Ba2ClO3Sc (No. 129) by MACE-MPA-0 (machine-learned potential) => shear modulus (Hill average) 34.38 GPa, Young's modulus (Hill average) 87.21 GPa, elastic constant C11 115.3 GPa, elastic constant C12 57.62 GPa, elastic constant C13 36.51 GPa, elastic constant C33 85.66 GPa
iridium diboride (No. 59) by PET-MAD-S 1.6 (machine-learned potential) => shear modulus (Hill average) 109.1 GPa, Young's modulus (Hill average) 285.5 GPa, Poisson's ratio (Hill average) 0.308, longitudinal speed of sound in a polycrystal 5.609 km/s, transverse speed of sound in a polycrystal 2.954 km/s, elastic Debye temperature 464.9 K
HfZn2Zr (No. 123) by PET-OMAD-S (machine-learned potential) => shear modulus (Hill average) 38.17 GPa, Young's modulus (Hill average) 103.1 GPa, Poisson's ratio (Hill average) 0.350, longitudinal speed of sound in a polycrystal 4.189 km/s, transverse speed of sound in a polycrystal 2.010 km/s, elastic Debye temperature 258.7 K
LaLu5WO12 (P1) by PET-OMAD-S (machine-learned potential) => shear modulus (Hill average) 49.23 GPa, Young's modulus (Hill average) 127.2 GPa, Poisson's ratio (Hill average) 0.292, longitudinal speed of sound in a polycrystal 4.316 km/s, transverse speed of sound in a polycrystal 2.341 km/s, elastic Debye temperature 326.4 K